DFT results

According to r2SCAN+SOC, a Nb4W3Mo2(10-10) slab (P-3m1) (15.6 Å thick film) has a density of states within about 0.2 eV of the Fermi level of 0.734 states/eV per atom.
According to TASK, a Sc2Mo2C3(001) slab (C2/m) (5.2 Å thick film) has a density of states within about 0.2 eV of the Fermi level of 0.615 states/eV per atom.
At the r2SCAN+SOC level, HfTiVSe6 (Cm) shows a density of states within about 0.2 eV of the Fermi level of 0.386 states/eV per atom, a largest spin moment on one atom of 1.482 μB and a largest orbital moment on one atom, in size of 0.019 μB.
According to DFT-HSE06, the (110) surface of Ru2Ir3Zn (P4/mmm) (11.5 Å film) has a density of states within about 0.2 eV of the Fermi level of 0.704 states/eV per atom.
At the DFT-r2SCAN level, a MoCo2Al(110) slab (P4/mmm) (5.7 Å thick film) shows a density of states within about 0.2 eV of the Fermi level of 0.947 states/eV per atom.
At the DFT-r2SCAN level, a La2Pd6B(0001) slab (R-3m) (20.5 Å thick film) shows a density of states within about 0.2 eV of the Fermi level of 0.325 states/eV per atom.
At the DFT-HSE06 level, TiAgIn (P63/mmc) shows a density of states within about 0.2 eV of the Fermi level of 0.630 states/eV per atom.
At the r2SCAN+D3(BJ)-ATM+SOC level, LaRhGe (I41md) shows a density of states within about 0.2 eV of the Fermi level of 0.540 states/eV per atom.